Calculated properties

PBEsol gives perovskite BaZrO3 with 2 Sc for Zr and 1 O vacancy in 8 formula units (lowest arrangement found, stress-free, space group Amm2, pseudocubic axes a ≤ b ≤ c) (remark: the same calculation in r2SCAN+rVV10 missed its lab check; functionals disagree on whether it's polar; its symmetry isn't settled) a soft-mode frequency along the a axis of 116 cm⁻¹, a soft phonon frequency for polarization along b of 116 cm⁻¹, a soft-mode frequency along the c axis of 97 cm⁻¹, a relative weight of the soft mode in the phonon part of the permittivity (E ∥ a) of 0.16, a soft-mode fraction of the ionic dielectric constant along b of 0.16 and a soft-mode share of the c-axis lattice permittivity of 0.32.
rev-vdW-DF2 predicts that the band of the antisymmetric N-H stretch of weakly hydrogen-bonded NH2 bonded to Hf and Si (mixed with the N-H stretch of weakly hydrogen-bonded NH bonded to two Si; one mode per cell) at the reacting site after the step N-H* + Hf(NMe2)4 → N-Hf(NMe2)3* + HNMe2 on β-Si<sub>3</sub>N<sub>4</sub>(0001) covered with NH<sub>2</sub> (6.0 nm⁻²) and NH (6.0 nm⁻²) (slab model with a cell area of 1.5 nm²) (remark: such values missed their lab check in r2SCAN+rVV10; the product may have lower forms) has a harmonic vibrational wavenumber ν̃ of 3419 cm⁻¹.
HSE06-D3(BJ)//r²SCAN+rVV10 predicts that the ligand transfer F* + TiBr4 → Br* + TiFBr3, which hands Br to a top Zr atom (originally bonded to 6 F) on (100) crystal plane of beta-phase ZrF<sub>4</sub>, as a surface (in-plane supercell area: 1.54 nm2) (remark: not checked against measurements) has a ΔE of the deepest bound state found vs. the separated reactants of -0.97 eV and a reaction energy from the strongest-bound state located to the separated products of 1.02 eV.
HISS predicts that substitutional Al on an In site with added F near the amorphous HfO<sub>2</sub>/amorphous In<sub>2</sub>O<sub>3</sub> interface (in the amorphous In<sub>2</sub>O<sub>3</sub>, 0.3 Å away from interface 1) (remark: one site in one model; the passivant doesn't stay bonded at the defect; not checked against measurements) has a passivation energy with respect to molecular F<sub>2</sub> for E<sub>F</sub> at midgap of amorphous In<sub>2</sub>O<sub>3</sub> (exothermic < 0) of -1.27 eV and a reaction energy of passivation by HF with release of 1/2 H<sub>2</sub>, Fermi level at midgap of amorphous In<sub>2</sub>O<sub>3</sub> (negative = exothermic) of 1.77 eV.
r2SCAN predicts that interstitial C next to interstitial C in 4H-SiC in P63mc (4H polytype, charge +1, Cs symmetry, atom: one of the defect's two C, with 2 C and 1 Si as neighbours) has an Einstein frequency along the stiffest axis (all other atoms fixed) of 1402 cm⁻¹, an Einstein wavenumber along the intermediate principal axis (all other atoms fixed) of 900 cm⁻¹ and an Einstein wavenumber along the softest principal axis (all other atoms fixed) of 413 cm⁻¹.
r2SCAN gives Ni_i in amorphous InGaZnO<sub>4</sub> (in charge state +3, mean value across supercells) (remark: not checked against measurements; a learned potential made the glass; an electronic state is unsure; charge or spin leaves the guest in some cells) a ΔE‡ for 10 Å migration from the lowest-energy site of 2.90 eV.
r²SCAN on r²SCAN+rVV10 geometries gives 2H-MoTe2 (P63/mmc) with Br on 1.56% of the Te sites (4.1×10²⁰ cm⁻³) (bulk layered crystal, periodic array of neutral dopants, at the undoped r2SCAN+rVV10 lattice, site symmetry 3m, no spin-orbit coupling) (remark: not checked against measurements; another form is close in energy, and other methods may prefer it) a number of conduction electrons per impurity atom of 1.
r²SCAN+rVV10 gives a single Ge adatom on Cu(110) (remark: not checked against measurements) an adsorption energy relative to the free atom (negative = bound) of -4.783 eV.
RPBE//r²SCAN+rVV10 gives the removal of one surface atom as AlF3(g) on (0001) surface of AlN, three quarters of its topmost aluminum atoms capped by OH and the remainder by H<sub>2</sub>O, following adsorption of 4.0 HF per square nanometer (in-plane supercell area: 1.00 nm2) (remark: not checked against measurements; a rebuilt layer, which a real surface needn't reach; an upper bound; the polar slab has an unscreened field; the starting surface has a lower form) an energy cost of removal at the easiest site found, with any ligands abstracted from the surface of 4.53 eV.
RPBE//rev-vdW-DF2 predicts that SiH<sub>2</sub>Cl<sub>2</sub>* → SiHCl<sub>2</sub>* + H* on Si-terminated IrSi(011) (b < a < c) with 7.6 Si nm⁻² preadsorbed (periodic surface cell of 1.57 square nanometres) (remark: the reactant is unbound in this method, so this means little) has a forward activation barrier from the adsorbed reactant of 0.30 eV.
optB88-vdW//rev-vdW-DF2 predicts that the reaction CH3N(CH2)CH2CH2N(CH3)CH3* → CH3N(CH3)CH2CH2N(CH2)CH2* + H* on Co/Si-terminated CoSi2(110) (remark: the same calculation in rev-vdW-DF2 missed its lab check; the barrier may be too low, as DFT didn't follow the whole path) has a forward activation barrier from the adsorbed reactant of 1.18 eV.
PBEsol gives the band of the rock of CH3 bonded to Si (the lower in wavenumber of 2 such; one mode per cell) at the reacting site after the step O-H* + O-SiMe2(NMe2)* → (O)2SiMe2* + HNMe2 (earlier: SiMe2(NMe2)2 binds at O-H and loses NMe2 as HNMe2) on amorphous InGaZnO<sub>4</sub> with a surface OH density of 6.9 nm⁻² (slab model with a cell area of 1.2 nm²) (remark: not checked against measurements; one small patch, and a learned potential made the glass; the product may have lower forms; rough, from few k-points) an infrared band strength per cell, summed over the two in-plane axes of 1.3 km/mol.
r²SCAN molecular dynamics gives the recoil ejection of Ga from the surface of adsorbate-free GaN(10-10) (one trajectory with 10.3 eV imparted along the outward normal to Ga lying 0.26 Å below the uppermost atom and held to the surface by 3 Ga-N bonds, 0.99 nm² surface cell at 0 K) a force on gallium directed back towards the surface at 9.87 fs of 3.68 eV/Å, a force on gallium directed back towards the surface at 21.14 fs of 3.77 eV/Å, a force on gallium directed back towards the surface at 34.19 fs of 1.88 eV/Å, a force on gallium directed back towards the surface at 46.35 fs of 1.85 eV/Å, a force on gallium directed back towards the surface at 62.44 fs of 1.84 eV/Å and a force on gallium directed back towards the surface at 79.28 fs of 1.52 eV/Å.
harmonic transition-state theory on optB88-vdW//rev-vdW-DF2 predicts that the reaction Si2Cl6* → 2 SiCl3* on Ni/Si-terminated NiSi(111) precovered with 7.8 Ni per nm² (1.16 nm² cell) (remark: the same calculation in rev-vdW-DF2 missed its lab check on clean surfaces' barriers; the path may rise further; only an estimate, as no saddle converged; may be too fast, as any rise to the separated fragments isn't counted) has a log10 of the reactive sticking coefficient at 300 °C of 0.0.
harmonic transition-state theory on rev-vdW-DF2 predicts that splitting of chemisorbed AlH<sub>3</sub> into adsorbed AlH<sub>2</sub> and a hydrogen adatom on Al-terminated NiAl(100) (remark: this method missed its lab check on barriers) has a log₁₀ of the forward rate constant k<sub>f</sub> (s⁻¹) at 200 °C of 9.6, a log₁₀ of the forward rate constant k<sub>f</sub> (s⁻¹) at 300 °C of 10.3, a log₁₀ of the forward rate constant k<sub>f</sub> (s⁻¹) at 400 °C of 10.8, a log10 of the reverse rate coefficient in s⁻¹ per surface site at 300 °C, for unit coverages of the reacting species of 9.0 and a log10 of the reactive sticking coefficient at 300 °C of 0.0.
harmonic transition-state theory on rev-vdW-DF2 predicts that the reaction W(CH3)* → W* + CH3* on Si-terminated tetragonal WSi2(112) precovered with 14.5 Si per nm² (periodic surface cell of 1.24 square nanometres) (remark: this method missed its lab check on clean surfaces' barriers; the surface itself rearranges; the search may have missed a lower arrangement of the layer) has a log₁₀ of the forward rate constant k<sub>f</sub> (s⁻¹) at 200 °C of 5.6, a log₁₀ of the forward rate constant k<sub>f</sub> (s⁻¹) at 300 °C of 6.8 and a log₁₀ of the forward rate constant k<sub>f</sub> (s⁻¹) at 400 °C of 7.6.